Task: estimate the r2SCAN-D4/SMD//B3LYP-D4 result for the aqueous cleavage of the Si-Si bond of SiH(SiH3)2-SiH3 (a cluster model of silicon) by F⁻ (1 further explicit water, etchant at 1 mol/L, associative path) (remark: this method missed its lab check; with so few waters the separated reactants lie too high, so the etchant seems too reactive).
Answer: Gibbs energy of the reactant complex relative to the separated reactants (25 °C) 17.7 kJ/mol, Gibbs energy of the first intermediate relative to the separated reactants (adduct, 25 °C) 13.3 kJ/mol, Gibbs energy of the second transition state relative to the separated reactants (Si-Si breaks, 25 °C) 79.1 kJ/mol, Gibbs energy of the second intermediate relative to the separated reactants (with the bond broken and a new group on the center, 25 °C) 66.0 kJ/mol, Gibbs energy of the third transition state relative to the separated reactants (Si-O forms and H transfer, 25 °C) 68.3 kJ/mol and Gibbs energy of the product complex relative to the separated reactants (25 °C) -34.7 kJ/mol

Task: estimate the HSE result for an erbium dopant on an aluminum site in ordered AlSb0.75As0.25 in P-43m, cubic (ordered phase of the alloy).
Answer: distance from the Er atom to its nearest neighbour, As (charge 0) 2.75 Å and displacement of the Er atom from the lattice site (charge 0) 0.20 Å

Q: What does optB88-vdW//rev-vdW-DF2 give for oxygen adatom on fluorine-precovered molybdenum (321) (10.8 × 10¹⁴ F atoms/cm²) (supercell area of 1.11 nm²) (remark: the same calculation in rev-vdW-DF2 missed its lab check on clean surfaces)?
A: The formation energy (against H2O(g) and H2(g)) is -1.27 eV and the change in adsorption energy from the clean surface (positive if weaker) is 0.61 eV.

Task: estimate the B3LYP-D4/C-PCM result for the first TS of the aqueous GaCl2(H2O)-NH2 + HCl reaction (Ga-N bond breaking, cluster model of GaN) (3 further explicit waters, etchant at 1 mol/L, its parts already together, a path on which the metal first binds the new group; at this point: Ga-Cl forms).
Answer: Ga-N distance (bond to the leaving group) 2.045 Å, magnitude of the imaginary frequency 74 cm-1, Ga-Cl distance (forming bond) 2.966 Å and angle between the forming bond and the bond to the leaving group 78 degrees